DFT results

strained cells' levels (r2SCAN, without spin-orbit coupling) gives La$_{3}$Cu$_{3}$Sb$_{4}$ [I$\bar{4}$3d] an electrons' deformation potential of 1.5 eV.